Simulation summary

Q: What does r²SCAN give for monoclinic Al₈Mo₂Nb [C2/m, no. 12]?
A: The formation energy is -0.38 eV/atom.

Task: estimate the MACE-MPA-0 (machine-learned potential) result for a neutral Cu-on-P antisite (4-fold site) in La3Cu4P4O2 [I4/mmm] (26-atom cell, from the pure elements).
Answer: formation energy 1.72 eV

Q: What does HSE give for orthorhombic In₂Bi₂AgAu₃ [Pmmm, no. 47]?
A: The calculated band gap is 0.00 eV.

Q: What does r²SCAN give for monoclinic ZnHgBe₂Se₄(010) surface [Cm, no. 8] (film 3.9 angstroms in thickness)?
A: The surface energy is 0.21 J/m2.

Task: estimate the PET-MAD-S 1.6 (machine-learned potential) result for Bi substituting for Sn (8-fold site) in Hf5Sn4 [P63/mcm] (1 in 16).
Answer: substitution energy 0.76 eV

Task: estimate the SevenNet-0 (machine-learned potential) result for a neutral Sc monovacancy (VSc) in orthorhombic ZrScLuO₅ [Cmc2₁, no. 36] (32-atom supercell, elemental reference states).
Answer: formation energy 13.47 eV

Q: What does HSE give for tetragonal InFrO₂ [I4̄2d, no. 122]?
A: The formation energy is -1.43 eV/atom.

Q: What does GGA-PBEsol give for Cd2Zn3Te2Se3 [Cm]?
A: The lattice constant a is 7.294 Å, the lattice constant b is 4.234 Å, the lattice constant c is 17.58 Å, the density is 5.639 g/cm³, the mean distance to the nearest neighbour is 2.539 Å and the mean distance from Te to its 4 nearest neighbours is 2.682 Å.

Q: What does MACE-MPA-0 (machine-learned potential) give for trigonal Ni₂LaBaAs₂ [P3̄m1, no. 164]?
A: The lowest optical phonon at the zone centre (negative if imaginary) is 69.95 cm⁻¹.

Task: estimate the PET-OMAD-S (machine-learned potential) result for hexagonal Al₃CuY₃Si₂ [P6̄2m, no. 189].
Answer: bulk modulus 87 GPa

Task: estimate the r2SCAN+rVV10 result for monoclinic CoSc₄Sb(010) surface [C2/c, no. 15] (film 12.2 angstroms in thickness).
Answer: surface energy 0.99 J/m2

Task: estimate the vdW-DF3-opt2 result for a Tl-on-In substitution (TlIn) (site 1 of 5) in tetragonal SnIn₁₂Ca₃ [P4/mmm, no. 123] (1/24 substitution).
Answer: density of states within about 0.4 eV of the Fermi level 0.496 states/eV per atom